Simulation summary

Formula  Space group  System  Functional  Remark  Result  lab value
Na13Sn4TcO18  C2  -  r²SCAN+rVV10  -  shear modulus 53 GPa; Young's modulus 130 GPa  -
CaNiMoO4(O2)  P-1  -  PET-OMat, harmonic, on a structure that the potential relaxed and DFT didn't  -  lowest optical phonon at Γ (negative if imaginary) by a learned potential 11 cm⁻¹; highest phonon at Γ without the LO shift by a learned potential 844 cm⁻¹; lowest phonon among the waves that double the cell (negative if imaginary) by a learned potential 6 cm⁻¹; most imaginary phonon (negative, or 0 if there is none) by a learned potential 0 cm⁻¹; top of the phonon spectrum by a learned potential 869 cm⁻¹; mean phonon frequency by a learned potential 355 cm⁻¹  -
GdZrO4  P-1  -  DFT-r2SCAN  -  formation energy -3.37 eV per atom  -
Mn5Ge3C (11-22)  P63/mcm  -  DFT-r2SCAN  -  work function 4.35 eV  -
BaGa3SbO5  P-1  -  DFT-r2SCAN  -  volume 15.8 Å³ per atom  -
CrRh3O6  R3  -  DFT-HSE06  the magnetic order is undecided  largest atomic moment 2.44 μB; magnetisation 0.34 T; lead of parallel spins over the best other order 1 meV per magnetic atom  -
Ir2SiO7  R-3m  -  r²SCAN+rVV10  -  largest atomic moment 0.74 μB; magnetisation 0.00 T; lead of parallel spins over the best other order -3 meV per magnetic atom  -
LiBiO3  R-3  -  DFT-r2SCAN  -  shear modulus 20 GPa; Young's modulus 56 GPa  -
Ba6Si  Cmcm  -  DFT-r2SCAN  -  volume 55.5 Å³ per atom  -
Nb2VO3  P4/mmm  double counting: following, bands: pbesol, kelvin: 600  PBEsol+DMFT at 600 K  -  magnetic ions' share of the states at the poorer edge of the gap by DMFT, taken as 0 if there is no gap or a wide band sets it 0.00 %  -
Hf2V3Ga  P63/mmc  -  DFT-r2SCAN  the magnetic order is undecided  magnetisation 0.10 T; size of the spin polarisation at Fermi level 27 %; lead of parallel spins over the best other order -23 meV per magnetic atom  -
ZrMnAu2  P4/nmm  -  DFT-r2SCAN  -  volume 18.1 Å³ per atom  -
Fe3Ge2Si  P6/mmm  -  DFT-r2SCAN  -  largest atomic moment 2.16 μB; magnetisation 0.00 T; size of the spin polarisation at Fermi level 0.00 %; lead of parallel spins over the best other order -14 meV per magnetic atom  -
URuIr2  P4/mmm  -  DFT-r2SCAN  -  formation energy -0.63 eV per atom  -
MoMnAl2Ge2  C2  -  DFT-r2SCAN  -  magnetic moment 0.00 μB per atom  -
SrCaHf2Ta4O12  Pmmm  -  r²SCANh  -  calculated band gap 0.19 eV  -
LaNbS4  Pnna  -  r²SCAN+rVV10  -  formation energy -1.64 eV per atom  -
WS4  P-1  -  r²SCAN+rVV10  -  volume 22.0 Å³ per atom  -
TlAuS2 (110)  P4/mbm  -  DFT-r2SCAN  -  surface energy 0.16 J/m²  -
Sc4CoPd3Bi4  P-43m  -  r²SCAN+rVV10  the magnetic order is undecided  largest atomic moment 0.75 μB; magnetisation 0.02 T; size of the spin polarisation at Fermi level 65 %; lead of parallel spins over the best other order 4 meV per magnetic atom  -
Cu2ZnO3  I-4m2  -  r²SCAN+U  -  volume 11.2 Å³ per atom  -
K2HgSn  P63/mmc  -  r²SCANh  -  formation energy -0.29 eV per atom  -
Ge3As2Se3  P21  -  r²SCAN+rVV10  -  volume 25.8 Å³ per atom  -
LaTe3  Cmcm  spin polarisation off  r²SCAN+rVV10  -  density 6.70 g/cm³; cohesive energy 4.19 eV/atom; states at Fermi level 0.196 per eV per atom  LaTe3 (orthorhombic (pseudotetragonal), Cmcm): density 6.88 g/cm³